{"compound": "pristine Ru(0001)", "system": "reaction [C5H14NSi]* + Ta(NMe2)5 → NMe2* + [C5H14NSi]Ta(NMe2)4* (Ta(NMe2)5 = pentakis(dimethylamido)tantalum) at a full inhibitor layer of (dimethylamino)trimethylsilane (bound by SiMe3(NMe2) → SiC5H14N* + ½ H2; 1.9 per nm²), 1.57 nm² cell, gas at 10 Pa", "method": "transition-state theory on r2SCAN+rVV10", "remark": "not checked against measurements; from a constrained structure, not a true saddle; the final products' energy is unknown; with estimated vibrations", "log10 of the net rate per site in s⁻¹ at 150 °C, ignoring competing reactions": -36.0, "log10 of the net rate per site in s⁻¹ at 250 °C, ignoring competing reactions": -30.4, "log10 of the net rate per site in s⁻¹ at 350 °C, ignoring competing reactions": -26.6}
{"compound": "gas-phase ion-pair formation e⁻ + CrCp2 → CrCp⁺ + Cp⁻ + e⁻", "method": "r2SCAN-D4//ωB97X-D3(BJ)", "remark": "not checked against measurements", "thermochemical reaction threshold ΔE(0 K) [eV]": 8.62}
{"compound": "transition state of the gas-phase oxidative addition Rh(EtCp) + H2 → RhH2(EtCp)", "system": "triplet path, step 2 of 2", "method": "ωB97X-D3(BJ)", "d(H–H) of the breaking bond [Å]": 2.04, "Mayer bond order of the hydrogen–hydrogen bond that breaks during the reaction": 0.05, "Rh-H distance, shorter of the reaction's new bonds [Å]": 1.56, "Rh–H bond order (Mayer) for the shorter of the bonds formed in the reaction": 0.93, "r(Rh–H) for the longer of the bonds formed in the reaction [Å]": 1.60, "Rh–H bond order (Mayer) for the longer of the bonds formed in the reaction": 0.91}
{"compound": "GaBr2(CO)⁺ formation from gaseous GaBr3(CO)⁺ by neutral loss of Br", "method": "ωB97M-V//ωB97X-D3(BJ)", "remark": "not checked against measurements", "ΔE_diss(0 K) [eV]": 0.86}
{"compound": "amorphous SiO2 surface at a coverage of 4.1 OH per nm²", "system": "F atom (in a molecule with no bond to the surface; bonded to C; F-C 1.31 Å; one of 4 alike) of intact adsorbed hexafluorobutadiene, coverage 0.69 per nm²", "method": "r2SCAN+rVV10", "remark": "one small patch, and a learned potential made the glass; the surface is metastable, as it has a lower form", "height z (z = 0 at the top heavy atom of the adsorbate-free surface) [Å]": -2.1}
{"compound": "HfCl4 adsorbate on hydroxylated monoclinic HfO2(-111) with surface densities of 2.3 nm⁻² terminal OH, 2.3 nm⁻² bridging OH and 2.3 nm⁻² H2O", "system": "coverage 0.76 per nm², intact", "method": "r2SCAN+rVV10", "remark": "a bond of the surface opens", "Bader charge on the adsorbate (net, positive for electron loss) [e]": -0.15, "VL shift upon adsorption [eV]": 0.98}
{"compound": "amorphous InGaZnO4", "system": "O vacancy (charge +1; the missing O was bonded to 1 Ga and 2 Zn; nearest metals Zn at 1.8 Å, Zn at 2.6 Å, Ga at 3.5 Å, Zn at 3.6 Å and Zn at 3.6 Å)", "method": "r2SCAN", "remark": "not checked against measurements; a learned potential made the glass; it may ionize in a larger cell; this form is never the stable one in HSE06", "standard deviation of the complete electron paramagnetic resonance line shape from hyperfine coupling to indium, gallium and hydrogen nuclei [mT]": 8.9, "overall ESR hyperfine broadening from In, Ga and H nuclei (standard deviation σ, single dominant nucleus excluded) [mT]": 7.6, "spin participation number divided by the number of atoms in the cell (N ≈ 170)": 0.031}
{"compound": "polar orthorhombic (Pca21) Hf0.5Zr0.5O2 with N on 3.12% of the anion sites and compensating vacancies on 1.56% of the O sites", "system": "(001) film at 0% biaxial strain, one quasi-random Hf16Zr16O61N2 cell", "method": "r2SCAN+rVV10", "theoretical density [g/cm³]": 8.213, "effective polar phonon frequency [1/cm]": 312}